Simulation summary

formula, case, theory, remark, zero-point energy [eV]
gaseous C(OH), name: hydroxocarbon, ωB97X-D3(BJ), -, 0.375
gaseous GaMe(AsH3)⁻, "doublet, anion of: (arsine)(methyl)gallium", ωB97X-D3(BJ), more diffuse functions might bind the anion more; the ion is at best metastable, 1.525